Q: What does GGA-PBEsol give for TiSiC2 in P3m1 (P3m1 site ordering, fraction of unlike pairs = 12%)?
A: The E_form is -0.14 eV per atom.

Task: estimate the GGA-PBEsol result for an ultrathin sheet of Bi5SbSeTe8.
Answer: directionally averaged hole effective mass (harmonic mean) 0.580 m_e

Task: estimate the r²SCAN result for RbScCoF6 in Imma.
Answer: maximum atom-resolved spin moment 2.760 Bohr magnetons

Q: What does rigid-ion Morse (force field) give for SrSc2ZrO6 in P4/mmm (remark: without LO-TO splitting)?
A: The top zone-centre optical mode is 972 cm^-1.